Within MACE-MPA-0 (machine-learned potential), TiSn2SiO8 in P-1 is found to have a Voigt–Reuss–Hill shear modulus of 110.7 GPa, a Young's modulus (Voigt–Reuss–Hill average) of 280.1 GPa, a Voigt-Reuss-Hill Poisson ratio ν_VRH of 0.265, a polycrystalline longitudinal elastic wave velocity vl of 7.840 km/s, a polycrystalline transverse sound velocity of 4.432 km/s and a Debye temperature ΘD from the average sound velocity of 663.1 K.